First-principles data

Within r2SCAN+rVV10, cubic rubidium chloride (100)/rock-salt lithium hydride (100) is found to have a work of separation of 0.229 J m-2, a shortest distance across the interface of 2.58 Å and an interfacial dipole of -0.309 eV.
the potassium tantalate (110)–tantalum (110) interface was studied in r2SCAN+rVV10 (remark: this method failed a lab check: a work of adhesion's change between two substrates), where its work of separation equals 1.99 J m-2, its min(W_sep, 2γ_metal) equals 1.99 J m-2 and its equilibrium wetting angle θeq equals 108 °.
Within r2SCAN+rVV10, fcc silver (111)/fcc copper (111), lattice match 2 is found to have a work of separation of 2.62 J m-2, a shortest distance across the interface of 2.50 Å and a work function of Ag minus that of Cu of -0.358 eV.
Within r2SCAN+rVV10 with HSE06 band edges, a fcc aluminum (111) contact to trigonal MgO2H2 (0001) (remark: this method failed a lab check: a barrier's change between two metals on one substrate) is found to have a ΦBn of 4.55 eV and a ΦBp of 1.99 eV.
Within r2SCAN+rVV10, cubic strontium oxide (100)/α-GaGeTe (0001) is found to have a work of separation of 0.322 J m-2, a shortest distance across the interface of 3.55 Å and an interfacial dipole of -0.360 eV.
Within r2SCAN+rVV10, hexagonal boron nitride (0001)/hexagonal cadmium sulfide (11-20) is found to have a work of separation of 0.249 J m-2, a shortest distance across the interface of 3.25 Å and an interfacial dipole of -0.230 eV.
Ti5Re2B6 (Cmmm) (partner: Cu(111)) was studied in r2SCAN+rVV10, where its DFT (r2SCAN+rVV10) work of adhesion to the copper (111) surface equals 4.15 J m-2 and its ratio of work of adhesion to work of cohesion for the interface with Cu(111) (DFT, r2SCAN+rVV10) equals 1.11.
Zn2BeP2 (I-42d) was studied in DFT (r2SCAN), where its density equals 4.05 g/cm3, its energy above the convex hull of competing phases equals 56 meV/atom and its E_coh equals 2.94 eV atom⁻¹.
Within r2SCAN+rVV10, bcc sodium (100)/cubic sodium bromide (100) is found to have a shortest distance across the interface of 2.99 Å and an interfacial dipole of 0.512 eV.
Within r2SCAN+rVV10 with HSE06 band edges, Fm-3m CaF2(111) on C2/c Bi2Ti4O11(201) is found to have a VBM of CaF2 relative to Bi2Ti4O11 of -2.47 eV and a CBM of CaF2 relative to Bi2Ti4O11 of 3.47 eV.
Within DFT (r2SCAN), Ni2MoTa3B4 (Pmm2) (partner: sapphire(0001)) is found to have a r2SCAN-calculated adhesion work of the interface with (0001) sapphire of 3.36 J m-2 and a wetting ratio on sapphire(0001) (r2SCAN) of 0.40.
cubic iron rhodium (110)/cubic copper(I) iodide (110) was studied in r2SCAN+rVV10 (remark: this method failed a lab check: work of separation), where its work of separation equals 1.22 J m-2.
Within hybrid DFT (HSE06), Bi2Cd2O7 (Fd-3m) is found to have a magnetization M of 0.0 μB/atom.
monoclinic yttrium oxyorthogermanate (20-1) deposited on monoclinic gallium(III) selenide (010) was studied in r2SCAN+rVV10 with HSE06 band edges, where its VBM of Y2GeO5 relative to Ga2Se3 equals -2.92 eV and its CBM of Y2GeO5 relative to Ga2Se3 equals 0.888 eV.
cubic silicon (110) deposited on cubic gallium phosphide (110) was studied in r2SCAN+rVV10 with HSE06 band edges, where its VBM of Si relative to GaP equals 0.352 eV and its CBM of Si relative to GaP equals -0.744 eV. In experiments on the interface of GaP with Si, the conduction band offset is 0.1 eV (in size, film, (111) face, MBE-grown Si/GaP(111) heterojunction, C-V profiling). In experiments on the interface of Si with GaP, the valence band offset is 0.8 eV (in size, photoemission).
Within r2SCAN+rVV10 with HSE06 band edges, Fm-3m RbF(100) on C2221 BaNb2O6(001), fit 2 is found to have a VBM of RbF relative to BaNb2O6 of -1.65 eV and a CBM of RbF relative to BaNb2O6 of 1.75 eV.
a vertical SiH/Bi2Te2S heterostructure of monolayers was studied in r2SCAN+rVV10 with HSE06 band edges, where its CBM of SiH relative to Bi2Te2S equals 2.26 eV.
Within r2SCAN+rVV10, cubic scandium trialuminide (100)/orthorhombic SrNbO3 (010) is found to have a work of separation of 2.22 J m-2, a shortest distance across the interface of 2.01 Å and a work function of ScAl3 minus that of SrNbO3 of 1.77 eV.
Within r2SCAN+rVV10, cubic strontium fluoride (110)/tetragonal lanthanum copper oxyselenide (100), lattice match 2 is found to have a work of separation of 0.859 J m-2, a shortest distance across the interface of 2.44 Å and an interfacial dipole of -0.680 eV.
A (112)-oriented surface of Ir6TaEr (P4/mmm) was studied in DFT (r2SCAN), where its work function Φ equals 4.6 eV.
Within r2SCAN+rVV10, cubic strontium oxide (100)/hafnium oxide (010) (Pbca) is found to have a work of separation of 1.61 J m-2, a shortest distance across the interface of 2.11 Å and an interfacial dipole of -4.05 eV.
Fm-3m Pt(111) on Cmc21 MoP2(010), fit 2 was studied in r2SCAN+rVV10, where its work of separation equals 2.92 J m-2, its shortest distance across the interface equals 2.22 Å and its work function of Pt minus that of MoP2 equals 0.956 eV.
Within r2SCAN+rVV10 with HSE06 band edges, cubic barium sulfide (100) deposited on PbFCl-type barium hydride bromide (001) is found to have a VBM of BaS relative to BaHBr of 0.409 eV and a CBM of BaS relative to BaHBr of -0.605 eV.
Within r2SCAN+rVV10 with HSE06 band edges, P-3c1 Mg4Nb2O9(0001) on I-42d SiO2(101) is found to have a VBM of Mg4Nb2O9 relative to SiO2 of 1.16 eV and a CBM of Mg4Nb2O9 relative to SiO2 of -1.42 eV.
Fm-3m Pb(110) on P63mc AlN(11-20) was studied in r2SCAN+rVV10 with HSE06 band edges (remark: this method failed a lab check: a barrier's change between two metals on one substrate), where its ΦBn equals 2.69 eV and its ΦBp equals 2.95 eV.
NaSbO3/PbHf0.25Ti0.75O3 on CaZr0.5Ge0.5O3(001) was studied in a dielectric-dependent hybrid with spin–orbit coupling, where its VBM of NaSbO3 relative to PbHf0.25Ti0.75O3 equals -2.19 eV, its computed Eg(NaSbO3) equals 3.59 eV and its computed Eg(PbHf0.25Ti0.75O3) equals 2.37 eV.
the tetragonal zirconia-type zirconia (101)–gallium (010) interface was studied in r2SCAN+rVV10, where its interfacial distance equals 1.73 Å.
rhombohedral RbSmS2 (10-11)/orthorhombic antimony selenide (101) was studied in r2SCAN+rVV10, where its work of separation equals 0.478 J m-2, its shortest distance across the interface equals 2.44 Å and its interfacial dipole equals -1.65 eV.
Within r2SCAN+rVV10, B4C (Cm) is found to have a ΔEf of -0.1 eV atom⁻¹. Experimentally, B4C (R-3m) has a formation enthalpy of -17.1 kcal/mol (298 K).
cubic potassium chloride (110)/orthorhombic magnesium tetraboride (101), lattice match 2 was studied in r2SCAN+rVV10, where its work of separation equals 0.683 J m-2, its shortest distance across the interface equals 2.38 Å and its interfacial dipole equals -0.506 eV.
Within r2SCAN+rVV10, trigonal zirconium diselenide (0001)/monoclinic lanthanum vanadate (010), lattice match 2 is found to have a work of separation of 0.277 J m-2, a shortest distance across the interface of 2.93 Å and an interfacial dipole of -0.106 eV.
Within r2SCAN+rVV10, cubic calcium sulfide (100)/tetragonal Ca2ZnN2 (001) is found to have a work of separation of 0.514 J m-2, a shortest distance across the interface of 2.46 Å and an interfacial dipole of 0.603 eV.